DFT results

## BaCrF$_{4}$ (#148)
the learned potential PET-OMATPES, at its own relaxed structure and not DFT's results
V$_{0}$ (MLIP-relaxed structure): 17.40 Å³/atom
ML-potential energy of formation for structures optimised with the same potential: -3.468 eV per atom
energy relative to competing phases from a machine-learning potential at its own optimized geometries: 63 meV atom⁻¹

## Sm$_{2}$Ir$_{2}$Cd (#127)
r²SCAN results
crystallographic density D$_{x}$: 11.91 g cm⁻³
E$_{hull}$ (compound itself excluded from the hull): 101 meV atom⁻¹
DOS at the Fermi level: 0.63 per eV per atom

## rock-salt SrSe (Fm-3m)
HSE results
calculated E$_{gap}$: 3.1 eV
experimental value: optical gap = 3.73 eV (NaCl type, 300 K, absorption edge)

## rhombohedral cesium germanium triiodide
rev-vdW-DF2 results
total magnetic moment per atom: 0.0 Bohr magnetons per atom

## LiCr$_{2}$Te$_{4}$ (#227)
GGA-PBE results
V/N: 26 Å³/atom

## NaZn$_{4}$As$_{3}$ (#160)
r²SCAN results
total magnetic moment per atom: 0.0 Bohr magnetons per atom

## Na$_{2}$FeO$_{3}$ (#2)
r²SCAN results
V/N: 11 Å³/atom

## Ti$_{5}$Be$_{2}$B$_{4}$ (#65)
r²SCAN results
total magnetic moment per atom: 0.0 Bohr magnetons per atom